DFT results

Task: estimate the DFT-PBEsol result for Sr2CaBN3 in P4/mmm (remark: doubtful).
Answer: mean electronic relative permittivity 5.924 and long-wavelength refractive index (mean over directions) 2.434

Q: What does DFT (LDA) give for LiScSnPbO6 in R3?
A: The mean electronic relative permittivity is 5.133, the long-wavelength refractive index (mean over directions) is 2.266 and the birefringence (extraordinary less ordinary index) is 0.033.

Task: estimate the DFT-PBEsol result for Sr3Al2As4 in C2/c (+0.75% biaxial strain in the (100) plane) (remark: doubtful).
Answer: mean electronic relative permittivity 9.578 and long-wavelength refractive index (mean over directions) 3.095

Task: estimate the DFT (r2SCAN) result for Zn3CdO2S2 in C2 (+3% equibiaxial strain in (001), other strain components zero) (remark: doubtful).
Answer: mean electronic relative permittivity 5.482 and long-wavelength refractive index (mean over directions) 2.341

In the lab, Ta2O5 (phase not stated) shows an electronic permittivity of 4.84 (refractive index squared).
Q: What does DFT-PBEsol give for Ta2O5 in C2/m (remark: doubtful: a label or description may not fit the structure that was computed)?
A: The mean electronic relative permittivity is 3.749.

Task: estimate the DFT (r2SCAN) result for Ra4Sr2Se3S3 in C2.
Answer: mean electronic relative permittivity 4.486 and long-wavelength refractive index (mean over directions) 2.118

Q: What does r2SCAN+D4 give for RbHCl2 in I4/mcm?
A: The mean electronic relative permittivity is 2.431, the long-wavelength refractive index (mean over directions) is 1.559 and the birefringence (extraordinary less ordinary index) is -0.112.

Q: What does DFT-PBEsol give for Ca2Mg2AsSe2Cl in Imm2?
A: The mean electronic relative permittivity is 6.641 and the long-wavelength refractive index (mean over directions) is 2.577.

Q: What does DFT-PBEsol give for Mg2HfTiO6 (magnesium hafnium titanium oxide) in R3?
A: The mean electronic relative permittivity is 4.735, the long-wavelength refractive index (mean over directions) is 2.176 and the birefringence (extraordinary less ordinary index) is -0.052.

Task: estimate the r2SCAN+D3(BJ) result for CaGaTaO5 (calcium gallium tantalum oxide) in C2/c.
Answer: mean electronic relative permittivity 3.888 and long-wavelength refractive index (mean over directions) 1.972

Q: What does r2SCAN+D3(BJ) give for potassium dititanate in C2/m?
A: The mean electronic relative permittivity is 3.369 and the long-wavelength refractive index (mean over directions) is 1.835.

Task: estimate the HLE16 result for LiBaSF in P4/nmm.
Answer: mean electronic relative permittivity 3.228, long-wavelength refractive index (mean over directions) 1.797 and birefringence (extraordinary less ordinary index) -0.087

Q: What does DFT-PBEsol give for Al2In2SnO8 in C2/m?
A: The mean electronic relative permittivity is 3.700 and the long-wavelength refractive index (mean over directions) is 1.923.

Q: What does HLE16 give for AgZnAsO4 in I-4 ((001)-plane biaxial strain: +1.5%)?
A: The mean electronic relative permittivity is 2.763, the long-wavelength refractive index (mean over directions) is 1.662 and the birefringence (extraordinary less ordinary index) is -0.047.

Task: estimate the r2SCAN+D3(BJ)-ATM result for Na4Be4As3P in I4mm.
Answer: mean electronic relative permittivity 7.123 and long-wavelength refractive index (mean over directions) 2.669

Task: estimate the DFT (LDA) result for Cs2PbBrI3 in Immm (remark: doubtful).
Answer: mean electronic relative permittivity 4.389 and long-wavelength refractive index (mean over directions) 2.095